First-principles data

| crystal | symmetry | case | functional | remark | result |
|---|---|---|---|---|---|
| Ag4HgGe2S7 | Cc | Tb on Hg's site, in the growth that favours it most | r2SCAN with HSE06 band edges | - | E_form (EF at midgap) 0.63 eV |
| C8H5KO4 | #29 | - | r2SCAN+rVV10 | - | monolayer thickness between outermost atomic centers 14.14 Å; interlayer distance in the bulk crystal 13.06 Å; shortest distance between atoms in adjacent layers 2.33 Å |
| TiVO3 | R-3 | (10-11) surface, ending in O over V, from the bulk band edges | DFT-HSE06 | - | E_vac − E_VBM 4.18 eV |
| CdIn4P4Se | R3m | P vacancy, site 3a at 0 0 0.05, in the growth that favours it most | r2SCAN+rVV10 with HSE06 band edges | further charges may be stable | formation energy at the VBM for charge state +3 0.66 eV; formation energy at the VBM for charge state +2 1.08 eV; formation energy at the VBM for charge state +1 0.96 eV; formation energy at the VBM for charge state 0 1.99 eV; formation energy at the VBM for charge state -1 2.98 eV |
| SrHfO3(0 1 0) surface | #63 | Sr2O2-terminated, with O beneath, from the bulk band edges | DFT-HSE06 | - | E_vac − E_CBM -0.52 eV |
| GaN | - | Ca_{Ga}-S_{N} associate | DFT-HSE06 | shallow levels aren't counted | highest thermodynamically stable charge state 1 e; minimum stable charge 0 e |
| β-BiFeO3(0 1 0) surface | #62 | terminated by half a layer of BiO, with O beneath, from the bulk band edges | r2SCAN+U | - | E_vac − E_CBM 3.09 eV |
| CoUS3 | #62 | neutral v_{Co} defect, under cobalt-rich conditions | DFT-r2SCAN | - | E_f 0.67 eV |
| AgPO3 | #14 | Ag_{i} defect, in the growth regime where the defect forms most readily | r2SCAN with HSE06 band edges | further charges may be stable | formation energy at the VBM for charge state +1 -0.64 eV; formation energy at the VBM for charge state -1 5.58 eV |
| GaAs | - | B_{Ga}-N_{As} associate | DFT-HSE06 | B_Ga–N_As(-2) has rearranged away from the named sites | (0/2-) CTL above the VBM 0.80 eV; (0/2-) CTL below the CBM 0.55 eV |
| Ag3Rh(PO4)2(1 1 0) surface | #12 | terminated by AgO (out of AgPO), with P (out of AgPO) and 2 O beneath | DFT-r2SCAN | - | depth of empty surface states below the conduction band minimum 0.72 eV; tensile surface stress τ averaged over in-plane directions 1.4 N/m |
| Mg3Ta6O11(01-11) surface | #164 | terminated by half a layer of Mg, with Ta beneath, from the bulk band edges | DFT-HSE06 | - | E_vac − E_VBM 2.96 eV |
| HgZn2S3 | #43 | F_{S} defect, Wyckoff position 16b at (0.02, 0.42, 0.62) | r2SCAN with HSE06 band edges | - | ZPL for capture of a valence-band hole (initial charge state -1) 1.13 eV; relaxation energy for hole capture in charge state -1 0.50 eV; mean phonon energy Eph for capture of a hole by the -1 charge state 19 meV; HR factor S, lower limit (h⁺ capture, charge state -1) 26.1; classical nonradiative hole-trapping barrier (defect charge -1 before capture) 0.20 eV; peak photon energy emitted if hole capture by the -1 charge state is radiative 0.63 eV |
| Sr14Al8Ge3(01-12) surface | #148 | terminated by half a layer of Sr, with Al beneath, from the bulk band edges | DFT-HSE06 | - | E_vac − E_CBM 2.76 eV |
| ordered Hf0.5Zr0.5O2 | #7 | Sr_{Hf}-W_{Hf} associate, ordered alloy phase | DFT-HSE06 | the host may rearrange around Sr_Hf–W_Hf(+2) | metastable (2+/1+) CTL above the VBM 1.16 eV; metastable (2+/1+) CTL below the CBM 4.42 eV |
| LaPt2Cu3(0 1 0) surface | #65 | terminated by half a layer of LaCu, with Cu beneath | DFT-r2SCAN | - | tensile surface stress τ averaged over in-plane directions 1.2 N/m |
| CdBeS2 | #122 | Be_{i} defect | r2SCAN with HSE06 band edges | further charges may be stable | ZPL for capture of a valence-band hole (initial charge state 0) 2.68 eV; relaxation energy for hole capture in charge state 0 0.93 eV; peak photon energy emitted if hole capture by the 0 charge state is radiative 1.75 eV; spectral width of the emission at T = 300 K (h⁺ capture, initial q = 0) 0.55 eV |
| CaCrO4 | I41/amd | (101) surface, ending in Ca over 2 O, from the bulk band edges | DFT-HSE06 | - | E_vac − E_CBM 3.18 eV |
| α-V2O5 | Pmmn | interstitial Li | DFT-HSE06 | further charges may be stable | (1+/0) CTL above the VBM 2.69 eV; (1+/0) CTL below the CBM 0.58 eV |
| bixbyite In2O3 | - | C_{O}-Ge_{In} associate | DFT-HSE06 | - | binding energy of the complex (C_{O}^•• + Ge_{In}^• → (C_{O}–Ge_{In})^•••, > 0 is attractive) 1.00 eV |
| Ba3CdTa2O9(01-12) surface | #164 | terminated by half a layer of O, with BaTa beneath, from the bulk band edges | DFT-HSE06 | - | E_vac − E_CBM 1.37 eV |
| NaBa4Sb3O12 | #229 | N_{O} defect, Wyckoff 12d, x = 0.25, y = 0, z = 0.5, optimal growth conditions for forming this defect | r2SCAN with HSE06 band edges | - | E_form (EF at midgap) 3.33 eV |
| L12 HfAl3 | Pm-3m | (110) surface, ending in half a plane of HfAl over 2 Al | DFT-r2SCAN | - | γ_surf 1.46 J m⁻² |
| HfS2 | #166 | - | r2SCAN+rVV10 | - | monolayer IP 6.71 eV; monolayer EA 5.08 eV; monolayer thickness between outermost atomic centers 2.87 Å; lattice strain on going from bulk to free-standing monolayer 0.0 %; interlayer distance in the bulk crystal 6.01 Å; shortest distance between atoms in adjacent layers 3.77 Å |
| Mg2BrCl3 | R-3m | O on Cl's site | r2SCAN+rVV10 with HSE06 band edges | - | ZPL energy for electron capture by the 0 charge state 4.51 eV; structural relaxation energy after a defect of charge 0 captures an electron 1.25 eV; average vibrational quantum for electron capture by a centre of charge 0 38 meV; lower bound to the Huang-Rhys S factor for electron capture at a centre in charge state 0 32.9; classical barrier for nonradiative electron capture in the 0 charge state 2.14 eV; emission peak energy for radiative electron capture in charge state 0 3.26 eV |
| BaThBr6 | #51 | - | r2SCAN+rVV10 | - | monolayer EA 3.97 eV; monolayer thickness between outermost atomic centers 9.49 Å; interlayer distance in the bulk crystal 11.58 Å; shortest distance between atoms in adjacent layers 3.55 Å |
| AlAs | - | Li migration by the interstitial mechanism, zinc-blende, charge +1 | DFT-HSE06 | - | activation energy for 3D migration 0.67 eV |
| rosiaite-type CaSb2O6 | - | neutral v_{Ca} defect, under calcium-rich conditions | DFT-r2SCAN | - | formation energy before geometry optimization 13.21 eV; total magnetic moment change ΔM 2 μB |
| NaSrBO3 | P21/c | (001) surface, ending in Na over O, from the bulk band edges | DFT-HSE06 | - | E_vac − E_CBM -1.02 eV |
| ordered Hg0.5Zn0.5Se | #33 | Hg_{i} defect | r2SCAN+rVV10 with HSE06 band edges | further charges may be stable | number of unpaired electrons in the +2 charge state 0.00; number of unpaired electrons in the +1 charge state 1; number of unpaired electrons in the 0 charge state 0.00 |
| MoN | Pnma | (100) surface, ending in N over 2 Mo | DFT-r2SCAN | - | γ_surf 2.81 J m⁻² |
| m-HfO2 | - | N_{O}-Cu_{i} associate | PBE0 | the host may rearrange around N_O–Cu_i(+6); N_O–Cu_i(+6) may not be converged | binding energy of the complex (N_{O}^•••• + Cu_{i}^•• → (N_{O}–Cu_{i})^••••••, > 0 is attractive) -1.54 eV |